DFT results

We ran r2SCAN on the Pt2SrO5 (100) surface (P42/mnm) (on: cation) and found that its E_ads (NH3, metal/metalloid ion site) is -2.10 eV.

When the W4Nb4AuBi9O36 (010) surface (Pm) (on: cation) is calculated with r2SCAN, the E_ads (NH3, metal/metalloid ion site) is -1.72 eV.

When the Mo4CuBi5O20 (112) surface (C2/c) (on: cation) is calculated with r2SCAN, the E_ads (NH3, metal/metalloid ion site) is -1.45 eV.

When the (123) surface of Ce7Y2Pt2Pa2O24 (Immm) is calculated with r2SCAN, the E_ads (NH3, metal/metalloid ion site) is -2.40 eV.

When the WLuO4 (010) surface (P2/c) is calculated with r2SCAN+U, the E_ads (NH3, metal/metalloid ion site) is -1.12 eV.

We ran r2SCAN on the PtCe4O9 (133) surface (Fmmm) and found that its E_ads (NH3, metal/metalloid ion site) is -2.33 eV.

When the MoRhYO6 (031) surface (P21/c) is calculated with r2SCAN, the E_ads (NH3, metal/metalloid ion site) is -2.16 eV.

When the Ga2ZnDy2O7 (010) surface (Pnnm) (on: cation) is calculated with r2SCAN, the E_ads (NH3, metal/metalloid ion site) is -0.78 eV.

When the (010) surface of SrV3O9 (C2221) is calculated with r2SCAN (remark: with the NH3 split), the E_ads (NH3, metal/metalloid ion site) is -1.07 eV and the E_ads(H2O) − E_ads(NH3) on a metal or metalloid ion is 0.22 eV.

When the (0001) surface of α-Ga2O3 (R-3c) (on: cation) is calculated with r2SCAN, the E_ads (NH3, metal/metalloid ion site) is -1.39 eV.

We ran r2SCAN on the Ti4Sr3O11 (010) surface (Cmmm) (on: cation) and found that its E_ads (NH3, metal/metalloid ion site) is -1.05 eV.

When the (100) surface of CuV3O9 (C2/c) is calculated with r2SCAN, the E_ads (NH3, metal/metalloid ion site) is -1.76 eV.

When the NiZnCuTeO6 (001) surface (Ibca) (on: cation) is calculated with r2SCAN, the E_ads (NH3, metal/metalloid ion site) is -1.59 eV.

When the TiO2 (201) surface (C2/m) (on: cation) is calculated with r2SCAN, the E_ads (NH3, metal/metalloid ion site) is -1.03 eV.

When the PtNiO3 (11-20) surface (R3c) (on: cation) is calculated with r2SCAN+U, the E_ads (NH3, metal/metalloid ion site) is -2.48 eV.

We ran r2SCAN+U on the ilmenite-type TiNiO3 (10-14) surface (on: cation) and found that its E_ads (NH3, metal/metalloid ion site) is -1.20 eV.